Calculations on vanadium at the Ti position in a sheet of titanium(IV) selenide (TiSe2) (substitution level 1/12) with DFT (PBE) yield a work function Φ of 5.40 eV.